Q: What does BEEF-vdW give for Cr$_2$MoSi (Ama2)?
A: The cell volume per atom is 12.7 A^3/atom.

Task: estimate the GGA-PBEsol result for hexagonal zirconium monoxide (P$\bar{6}$2m).
Answer: DOS within ~0.2 eV of E$_F$ 0.052 states/eV per atom